| formula | system | functional | remark | closest H(ads)–Mo(surf) contact [Å] |
|---|---|---|---|---|
| H adatom on Mo(110) already carrying 10.7 O atoms/nm² | 1.12 nm² cell | rev-vdW-DF2 | the layer rearranges into a lower form than its reference; the layer has a lower arrangement that the search missed | 1.88 |